First-principles data

burpalite (ZrCaNa2Si2O7F2) by r2SCAN meta-GGA => average electron effective mass 3.40 m_e
KNiRuBr6 (P312) by r2SCAN+U+rVV10 => average electron effective mass 26.00 m_e
monoclinic Cs3LiCr2Cl9 (cesium lithium chromium chloride) (C2/m) by r2SCAN+U+rVV10 => average electron effective mass 0.84 m_e
triclinic CaV4O20P4 (P-1) by r2SCAN+U => average electron effective mass 3.00 m_e
monoclinic BiMnO4 (bismuth manganese oxide) (P2/c) by r2SCAN+U => average electron effective mass 1.50 m_e
NaSrAsO4 (Pnma) by r2SCAN meta-GGA => average electron effective mass 0.49 m_e
monoclinic sodium metastannate (Na2SnO3) (C2/c) by r2SCAN meta-GGA => average electron effective mass 0.36 m_e
Cs2CdBr4 (P21/c) by r2SCAN+rVV10 => average electron effective mass 0.45 m_e
K2AlF5 (P4/mmm) by r2SCAN meta-GGA => average electron effective mass 0.65 m_e
tetragonal FrZnF4 (francium zinc fluoride) (I4/mcm) by r2SCAN meta-GGA => average electron effective mass 2.20 m_e
Cu(C3H4O3N)2·2H2O (P-1) by r2SCAN+rVV10 => average electron effective mass 25.00 m_e
MoO2F2 (Cmcm) by r2SCAN+rVV10 => average electron effective mass 1.00 m_e
Tb2NiMnO6 (P21/c) by r2SCAN+U => average electron effective mass 2.40 m_e
LaAlS3 (Pna21) by r2SCAN meta-GGA => average electron effective mass 2.00 m_e
rhombohedral K3Y3PuS8 (potassium yttrium plutonium sulfide) (R-3m) by r2SCAN+rVV10 => average electron effective mass 9.70 m_e
monoclinic K3YPu2S6 (potassium yttrium plutonium sulfide) (C2/m) by r2SCAN+rVV10 => average electron effective mass 39.00 m_e